First-principles data

Within r2SCAN, rhodium silicide (Rh2Si) in Pnma (r2SCAN structure, axes b < a < c) is found to have a specific Sharvin conductance, (001) plane of 0.591 ×10¹⁵ S/m², a specific Sharvin conductance, (100) plane of 0.505 ×10¹⁵ S/m², a specific Sharvin conductance, (010) plane of 0.488 ×10¹⁵ S/m², a specific Sharvin conductance, (110) plane of 0.492 ×10¹⁵ S/m², a specific Sharvin conductance, (101) plane of 0.549 ×10¹⁵ S/m² and a specific Sharvin conductance, (011) plane of 0.530 ×10¹⁵ S/m².
Within harmonic transition-state theory on rev-vdW-DF2, the reaction Mo(NH2)I4* → Mo(HI)(NH)I3* on Mo/N-terminated β-Mo2N(001) (remark: this method missed its lab check on barriers; only an estimate, as no saddle converged) is found to have a log10 of the forward rate constant in s⁻¹ at 200 °C of -2.0, a log10 of the forward rate constant in s⁻¹ at 300 °C of 0.9 and a log10 of the forward rate constant in s⁻¹ at 400 °C of 3.0.
Within r2SCAN, a Ga atom (neighbours O at 1.81, 1.87 and 1.93 Å; nearest metal Zn at 3.01 Å; 1.92 Å from the defect) with the most spin in its sphere at an O vacancy (charge +1; the missing O was bonded to 2 Ga and 1 Zn; nearest metals Zn at 1.9 Å, Ga at 1.9 Å, Ga at 2.5 Å, Ga at 3.1 Å and Ga at 3.2 Å) in amorphous Ga-Zn oxide (Ga:Zn = 2:1) (remark: not checked against measurements; a learned potential made the glass; this method's Ga and In couplings were 30 to 70% too small in two measured radicals; the isotropic part lacks core polarization; this form is never the stable one in HSE06) is found to have an isotropic hyperfine parameter for ⁶⁹Ga of 1790 MHz, a ⁶⁹Ga hyperfine tensor principal component with the smallest absolute value of 1726 MHz, a principal value of A(⁶⁹Ga) with the second-largest magnitude of 1729 MHz and a ⁶⁹Ga hyperfine principal value (largest in magnitude) of 1915 MHz.
HfO2 (polar orthorhombic, No. 29) doped with In and Ta on 12.5% and 12.5% of the cation sites respectively (stress-free, one quasi-random Hf24In4Ta4O64 cell) was studied in HSE06 (remark: not checked against measurements), where its lattice constant a equals 5.256 Å, its cell length b equals 5.021 Å and its c lattice parameter equals 5.064 Å.
Within r2SCAN + T-matrix and Boltzmann transport, Ge on C's site in 4H-SiC in P63mc (4H polytype, hexagonal (h) C site, neutral, 1e20 defects/cm³) (remark: this method missed its lab check) is found to have a mean rate of pure mass-difference scattering of phonons by defects at 2 THz of 0.38 ns⁻¹, a mean rate of pure mass-difference scattering of phonons by defects at 3 THz of 2.4 ns⁻¹, a mean rate of pure mass-difference scattering of phonons by defects at 4 THz of 11 ns⁻¹, a mean rate of pure mass-difference scattering of phonons by defects at 6 THz of 180 ns⁻¹, a mean rate of pure mass-difference scattering of phonons by defects at 8 THz of 120 ns⁻¹ and a mean rate of pure mass-difference scattering of phonons by defects at 12 THz of 62 ns⁻¹.
Within ωB97M-V//ωB97X-D3(BJ), the gas-phase dissociation ZnCl(NEtMe) → ZnCl + NEtMe (remark: not checked against measurements) is found to have a bond dissociation energy at 0 K of 2.88 eV.
Within ωB97X-D3(BJ), the gas-phase protonolysis TS for RuOF4 + N2H4 → RuO(NH2NH)F3 + HF (singlet path) is found to have a magnitude of the imaginary vibrational frequency of 773 cm^-1 and a Hirshfeld group charge Q of the atoms originating from the first reactant of -0.29 e.
Within PBE0-D3(BJ)/SMD//B3LYP-D4 with no outer waters, the aqueous equilibrium [Al(H2O)6]³⁺ + CH4N2O ⇌ [Al(CH4N2O)(H2O)5]³⁺ + H2O (ligand, in any protonation state: urea) (remark: the same calculation in ωB97M-V/SMD missed its lab check; the method's mean absolute error on like measurements is 8.8 log units) is found to have a lg K for complex formation at 25 °C of 3.1.
An Al atom (in C3H9Al; bonded to 3 C, and to O of the surface) of the adsorbed product of the step O-SiMe3* + Al2Me6 → O-Al2Me5* + SiMe4 (earlier: SiMe3(NMe2) binds at O-H and loses NMe2 as HNMe2) on α-cristobalite SiO2(101) slab with single (Q3) silanols at a coverage of 4.9 nm⁻² (coverage 0.61 per nm²) was studied in HSE06 ΔSCF on r2SCAN+rVV10 geometries (remark: not checked against measurements; the product may have lower forms), where its core-level Al 2p3/2 binding-energy shift (relative to Al bonded to 4 C in gaseous Al2Me6) equals -0.13 eV.
dissociative electron ionisation of an isolated SO2Br molecule into SO2⁺, atomic bromine and 2 outgoing electrons was studied in ωB97M-V//ωB97X-D3(BJ) (remark: not checked against measurements), where its thermodynamic threshold (T = 0 K) equals 12.27 eV.
Within ωB97M-V//ωB97X-D3(BJ), the gas-phase dissociation Ru(allyl)(CO)3⁻ → Ru(CO)3 + allyl⁻ (remark: not checked against measurements) is found to have a dissociation energy at 0 K of 4.11 eV.
Within LAK, LaHg3 in P63/mmc (r2SCAN structure) is found to have a Fermi velocity averaged over the Fermi surface of 5.22 ×10⁵ m/s.
The reaction H2(g) + Cl* → H* + HCl(g) (exchange with a surface group; the two bonds swap partners) at a surface Si atom on Cl-passivated Si(001)-(2×1) with −3.0% biaxial in-plane strain (2.22 nm² cell) was studied in r2SCAN+rVV10, where its d(H–Si) at the TS (bond formed) equals 1.66 Å, its d(H–Cl) at the TS (bond formed) equals 1.57 Å, its transition-state interatomic distance of the H–H bond broken in the reaction equals 0.99 Å, its TS bond length of the Si–Cl bond that is cleaved equals 2.54 Å and its minimum possible magnitude of the imaginary frequency at the saddle point equals 920 cm^-1.
the gas-phase reaction InMe3(NHMe2) → InMe3 + HNMe2 was studied in a collision-limit estimate on CCSD(T)//PBE0-D3(BJ) (remark: not checked against measurements), where its upper bound on log10(k∞/s⁻¹) at 200 °C equals 9.3, its upper bound on log10(k∞/s⁻¹) at 300 °C equals 10.8 and its upper bound on log10(k∞/s⁻¹) at 400 °C equals 11.9.
Within r2SCAN, titanium silicide (TiSi2) in Fddd (C54 structure, axes b < a < c, in tension along [110], other stresses relaxed) is found to have a stored elastic energy at 14% elongation of 176.7 meV atom⁻¹, a stored elastic energy at 14.6% elongation of 188.1 meV atom⁻¹, a stored elastic energy at 15% elongation of 195.3 meV atom⁻¹, a stored elastic energy at 15.3% elongation of 201.3 meV atom⁻¹, a stored elastic energy at 15.6% elongation of 207.2 meV atom⁻¹ and a stored elastic energy at 16.2% elongation of 218.9 meV atom⁻¹.
Within PBE0-D3(BJ)//ωB97X-D3(BJ), the gas-phase dissociative ionization e⁻ + GaH3(OMe2) → GaH3⁺ (as loosely held pieces) + Me2O + 2 e⁻ (remark: not checked against measurements) is found to have a thermodynamic threshold (T = 0 K) of 10.70 eV.